Simulation summary

| formula | case | method | remark | elastic stiffness coefficient c44 (Voigt notation) [GPa] | elastic stiffness coefficient c55 (Voigt notation) [GPa] | elastic stiffness coefficient c66 (Voigt notation) [GPa] |
|---|---|---|---|---|---|---|
| nitrogen-doped polar orthorhombic ZrO2 (space group Pca2_1), N on 3.12% of anion sites, compensating V_O on 1.56% of O sites | single-domain (001)-oriented film, 0% biaxial strain, Zr32O61N2 supercell, axis 1 along the long axis, axis 3 along the polarization referenced to fluorite | r2SCAN+rVV10 | not checked against measurements | 82 | 84 | 116 |
| polar orthorhombic Hf0.5Zr0.5O2 whose cation sites are 3.12% Y and 3.12% Ga, with 1.56% of the O sites vacant to compensate | σ = 0, Hf15Zr15YGaO63 SQS (one configuration), monodomain, direction 1 = longest axis, direction 3 = +P defined from the fluorite structure | r2SCAN+rVV10 | not checked against measurements | 80 | 78 | 117 |
| Ca-substituted polar orthorhombic Hf0.5Zr0.5O2 with Ca on 3.12% of cation sites and 1.56% of the O sites vacant to compensate it | single-domain (111) epitaxial film at -2% in-plane biaxial strain, single Zr16Hf15CaO63 SQS, 1 ∥ long axis, 3 ∥ polarization defined relative to the fluorite phase | LDA | not checked against measurements | 88 | 92 | 128 |
| polar orthorhombic ZrO2 whose cation sites are 6.25% Y and 6.25% Gd, with 3.12% of the O sites vacant to compensate | σ = 0, Zr28Y2Gd2O62 SQS (one configuration), monodomain, direction 1 = longest axis, direction 3 = +P defined from the fluorite structure | LDA | not checked against measurements; a more distorted form of the stress-free polar phase is lower | 65 | 65 | 98 |
| Tm-substituted polar orthorhombic ZrO2 with Tm on 18.8% of cation sites and 4.69% of the O sites vacant to compensate it | σ = 0, Zr26Tm6O61 SQS (one configuration), monodomain, direction 1 = longest axis, direction 3 = +P defined from the fluorite structure | r2SCAN+rVV10 | not checked against measurements; the polar phase is strongly distorted | 64 | 63 | 72 |
| Sc-substituted polar orthorhombic HfO2 with Sc on 12.5% of cation sites and 3.12% of the O sites vacant to compensate it | σ = 0, Hf28Sc4O62 SQS (one configuration), monodomain, direction 1 = longest axis, direction 3 = +P defined from the fluorite structure | HSE06 | not checked against measurements | 83 | 73 | 110 |
| polar orthorhombic (Pca21) HfO2 with Gd on 6.25% of the cation sites and compensating vacancies on 1.56% of the O sites | (001) film at -1% biaxial strain, one quasi-random Hf30Gd2O63 cell, single domain, axis 1 the long one and 3 along the polarization as counted from fluorite | r2SCAN+rVV10 | not checked against measurements | 94 | 92 | 133 |
| Fe-substituted polar orthorhombic HfO2 with Fe on 6.25% of cation sites and 1.56% of the O sites vacant to compensate it | σ = 0, Hf30Fe2O63 SQS (one configuration), monodomain, direction 1 = longest axis, direction 3 = +P defined from the fluorite structure | HSE06 | not checked against measurements | 86 | 74 | 118 |